Simulation summary

V2SnC MAX phase was studied in GGA-PBEsol, where its total magnetic moment per atom equals 0.00 Bohr magnetons per atom.
orthorhombic Nb3N5 (Pnma) (no spin) was studied in r²SCAN, where its ΔH_f equals -0.96 eV/atom.
Ba3BiAs (Pnma) was studied in evGW0 from r2SCAN, where its minimum vertical QP gap in eigenvalue-only self-consistent GW with fixed W (evGW0) equals 1.45 eV.
Within r²SCAN, the monoclinic Sc2PdGe(001) surface (P21/m) is found to have a γ_surf of 1.38 J/m2.
Within derived from HSE06 under pressure (with r2SCAN's cells and pressures), tetragonal Cu3AsO4 (I-42m) is found to have a decrease in the difference between the HSE06 minimum direct and fundamental gaps for a 1% volume expansion of -1 meV.
the tetragonal LiZnCo4Mo2N8(112) surface (P-42m) was studied in r²SCAN, where its γ_surf equals 1.28 J/m2.
orthorhombic Sr2MoOS3 (Pnma) was studied in r²SCAN, where its theoretical E_g equals 1.07 eV.
tetragonal NaCrN2 (I-42d) (no spin) was studied in r²SCAN, where its ΔH_f equals -0.46 eV/atom.
trigonal Ga2Te (P-3m1) was studied in r2SCAN+rVV10, where its V/N equals 23.6 Å³ per atom.
CaBiFeO4 (I4mm) was studied in r2SCAN+U, where its maximum local magnetic moment equals 3.85 μ_B, its saturation magnetic polarisation J_s equals 0.00 T and its min(E_non-FM) − E_FM equals -235 meV per magnetic atom.
double perovskite Cs2InSbCl6 was studied in HSEsol, where its theoretical E_g equals 0.90 eV.
tetragonal LaMoO4 (P4/nmm) was studied in r2SCAN+U, where its bulk modulus B equals 48 GPa.